DFT results

AlFe$_3$(100) slab in I4/mmm, slab thickness = 10.0 Å by DFT (PBEsol) → average DOS within approximately ±0.2 eV of the Fermi level 0.963 states/eV per atom, spin polarization around the Fermi energy -38.16 %, largest local spin magnetic moment μ$_{spin}$ 2.516 μ_B
RhMnCaP$_2$(100) slab in I-4m2, slab thickness = 3.9 Å by DFT (PBEsol) → average DOS within approximately ±0.2 eV of the Fermi level 0.608 states/eV per atom, spin polarization around the Fermi energy -27.55 %, largest local spin magnetic moment μ$_{spin}$ 3.240 μ_B
GaNi$_2$La$_2$ in C2/c by DFT (PBEsol) → average DOS within approximately ±0.2 eV of the Fermi level 0.701 states/eV per atom, Hill-averaged shear modulus G$_H$ 28.92 GPa, VRH Young's modulus 77.64 GPa, ν$_H$ 0.342, longitudinal sound velocity v$_l$ (polycrystalline) 3.922 km/s, transverse elastic wave velocity in the polycrystal 1.920 km/s
Ga$_5$Co$_4$Mn(110) slab in P4/mmm, slab thickness = 5.9 Å by DFT (LDA) → average DOS within approximately ±0.2 eV of the Fermi level 0.930 states/eV per atom, largest local spin magnetic moment μ$_{spin}$ 3.242 μ_B